Computed values

Formula	Space group	System	Theory	Remark	Result
triclinic Sr<sub>3</sub>PdGa<sub>3</sub>	#2	neutral vacant Pd site, supercell of 28 atoms	vdW-DF3-opt2	-	DOS near E<sub>F</sub> (about ±0.4 eV) 0.738 states/eV per atom
NaMg7C12	P1	middle pair	mBEEF	doubtful: it includes the strain energy of another functional's geometry	E<sub>int</sub> of the pair (< 0 for attraction) 0.078 eV